Computed values

1. 2H-CuInO2 (space group P63/mmc), interstitial In: r2SCAN with HSE06 band edges (remark: further charges may be stable) 0–0 transition energy for electron capture starting from charge state +2 1.22 eV, lattice relaxation energy for electron capture by the +2 charge state 0.24 eV, ⟨ħω⟩ (e⁻ capture, initial q = +2) 47 meV, lower limit on the Huang–Rhys factor for electron capture by a center of charge +2 5.1, classical electron capture barrier for charge state +2 1.00 eV, vertical emission energy for radiative electron capture by the +2 state 0.98 eV